Calculated properties

| Compound | Symmetry | Case | Method | Remark | ΔE<sub>sub</sub> [eV] |
|---|---|---|---|---|---|
| LaCuO<sub>3</sub> | Ama2, No. 40 | Ca<sub>La</sub> center, 1 out of 8 | PET-OMat-S+D3(BJ) (machine-learned potential) | - | 3.36 |
| lead monoxide | I4/m, No. 87 | Bi<sub>Pb</sub> center, 1 out of 12 | vdW-DF3-opt2 | - | 0.72 |
| RhZnSn | F-43m | Ni substituting for Zn, 1 in 8 | r2SCAN+rVV10 | - | 0.85 |
| Cu2Sb-type MnAlGe | P4/nmm | Ga substituting for Ge, 1 in 8 | DFT (PBEsol) | - | 0.02 |
| Pt7Cu | Fm-3m | Ni substituting for Pt (next to 12 Pt), 1 in 28 | DFT (PBEsol) | - | -0.08 |
| NiB<sub>4</sub> | R-3m, No. 166 | Ga<sub>B</sub> center (7-fold site), 1 out of 52 | HSE06 hybrid DFT | - | 1.52 |
| Ca2IrB | R3m | Ga substituting for B, 1 in 13 | r2SCAN+SOC | doubtful: it includes the strain energy of another functional's geometry | -0.49 |
| Ta<sub>4</sub>CuGa | I422, No. 97 | Mn<sub>Cu</sub> center, 1 out of 4 | r2SCAN meta-GGA | - | 0.46 |